Computed values

Task: estimate the r²SCAN result for InGeSe3 in P-31m, no. 162.
Answer: calculated density 5.24 g/cm^3, energy above the lowest-energy combination of other phases -31 meV/atom and E_coh per atom 3.29 eV/atom

Task: estimate the r²SCAN+U result for spinel Ga2MnO4.
Answer: calculated density 5.68 g/cm^3 and energy above the lowest-energy combination of other phases -48 meV/atom

Q: What does r²SCAN give for CsCl-type GaNi?
A: The calculated density is 8.95 g/cm^3, the energy above the lowest-energy combination of other phases is 41 meV/atom, the E_coh per atom is 4.11 eV/atom and the DOS at the Fermi level is 0.40 per eV per atom.

Q: What does r²SCAN give for Y3ScO6 in Ia-3?
A: The calculated density is 4.79 g/cm^3, the energy above the lowest-energy combination of other phases is 29 meV/atom and the E_coh per atom is 7.19 eV/atom.

Task: estimate the r²SCAN+rVV10 result for ordered Hf0.5Zr0.5O2 in P21/c, no. 14.
Answer: calculated density 7.31 g/cm^3, energy above the lowest-energy combination of other phases 65 meV/atom and E_coh per atom 7.78 eV/atom

Q: What does r²SCAN give for Ta2Ru5SiB2 in P4/mbm?
A: The calculated density is 12.21 g/cm^3, the energy above the lowest-energy combination of other phases is -113 meV/atom, the E_coh per atom is 7.13 eV/atom and the DOS at the Fermi level is 0.29 per eV per atom.

Q: What does r²SCAN give for copper gold telluride (CuAuTe3) in C2/c, no. 15?
A: The calculated density is 7.46 g/cm^3, the energy above the lowest-energy combination of other phases is 142 meV/atom, the E_coh per atom is 2.77 eV/atom and the DOS at the Fermi level is 0.43 per eV per atom.

Task: estimate the rev-vdW-DF2 result for La4Pb2ICl2 in P-3m1, no. 164.
Answer: calculated density 6.41 g/cm^3, energy above the lowest-energy combination of other phases 92 meV/atom and DOS at the Fermi level 0.33 per eV per atom

Task: estimate the r²SCAN result for AgHg2BS4 in Pmn21.
Answer: calculated density 6.47 g/cm^3, energy above the lowest-energy combination of other phases 31 meV/atom and E_coh per atom 2.99 eV/atom

Q: What does r²SCAN+U+rVV10 give for magnesiochromite (Cr2MgO4)?
A: The calculated density is 4.43 g/cm^3 and the energy above the lowest-energy combination of other phases is -44 meV/atom.
In the lab, it shows a density of 4.429 g/cm³ (spinel).

Q: What does r²SCAN give for rubidium samarium sulfide (RbSmS2) in R-3m, no. 166?
A: The calculated density is 4.34 g/cm^3 and the energy above the lowest-energy combination of other phases is -183 meV/atom.

Task: estimate the r²SCAN result for SnLaSbO6 in P312, no. 149.
Answer: calculated density 6.13 g/cm^3, energy above the lowest-energy combination of other phases -8 meV/atom and E_coh per atom 5.33 eV/atom

Q: What does r²SCAN+rVV10 give for enargite-type Cu3PS4?
A: The calculated density is 4.29 g/cm^3, the energy above the lowest-energy combination of other phases is -70 meV/atom and the E_coh per atom is 3.91 eV/atom.

Task: estimate the r²SCAN result for Zn3Mg2SeS4 in Cm, no. 8.
Answer: calculated density 3.50 g/cm^3, energy above the lowest-energy combination of other phases 22 meV/atom and E_coh per atom 3.43 eV/atom

Task: estimate the r²SCAN+rVV10 result for SnAg2Se2S in Cmc21, no. 36.
Answer: calculated density 5.58 g/cm^3, energy above the lowest-energy combination of other phases 39 meV/atom and E_coh per atom 3.31 eV/atom

Task: estimate the r²SCAN+rVV10 result for Cs12S3I5 in P-1, no. 2.
Answer: calculated density 3.50 g/cm^3, energy above the lowest-energy combination of other phases 96 meV/atom, E_coh per atom 2.66 eV/atom and DOS at the Fermi level 0.16 per eV per atom

Q: What does r²SCAN give for α-quartz BeF2 in P3121?
A: The calculated density is 2.40 g/cm^3, the energy above the lowest-energy combination of other phases is -1910 meV/atom and the E_coh per atom is 5.33 eV/atom.
In experiments on BeF2 (amorphous, vitreous), the density is 2 g/cm³. In experiments on BeF2 (β-cristobalite, Fd-3m), the cohesive energy is 359.4 kcal/mol.

Task: estimate the r²SCAN result for ternary skutterudite Ge3Ir2S3.
Answer: calculated density 8.01 g/cm^3, energy above the lowest-energy combination of other phases -104 meV/atom and E_coh per atom 4.93 eV/atom
In experiments on IrGe1.5S1.5 (alloy, skutterudite-type), the density is 8.12 g/cm³ (298 K, X-ray diffraction).

Q: What does r²SCAN+rVV10 give for ordered PdSe0.5S0.5 in P42, no. 77?
A: The calculated density is 7.27 g/cm^3, the energy above the lowest-energy combination of other phases is 27 meV/atom, the E_coh per atom is 4.07 eV/atom and the DOS at the Fermi level is 0.02 per eV per atom.

Task: estimate the r²SCAN+U result for strontium yttrium copper oxide (SrY2Cu2O6) in I4/mmm, no. 139.
Answer: calculated density 5.94 g/cm^3 and energy above the lowest-energy combination of other phases 126 meV/atom

Task: estimate the r²SCAN result for SrCa3Cu in P21/m.
Answer: calculated density 2.32 g/cm^3, energy above the lowest-energy combination of other phases 50 meV/atom, E_coh per atom 2.39 eV/atom and DOS at the Fermi level 0.93 per eV per atom

Task: estimate the r²SCAN result for TiTa2C3 in P-3m1.
Answer: calculated density 11.42 g/cm^3, energy above the lowest-energy combination of other phases 21 meV/atom, E_coh per atom 8.04 eV/atom and DOS at the Fermi level 0.29 per eV per atom

Q: What does r²SCAN+rVV10 give for half-Heusler SnAuSc in F-43m, no. 216?
A: The calculated density is 8.97 g/cm^3, the energy above the lowest-energy combination of other phases is -158 meV/atom and the E_coh per atom is 4.69 eV/atom.

Task: estimate the r²SCAN+rVV10 result for Zn4CdTe4S in I-4, no. 82.
Answer: calculated density 5.60 g/cm^3, energy above the lowest-energy combination of other phases 34 meV/atom and E_coh per atom 2.70 eV/atom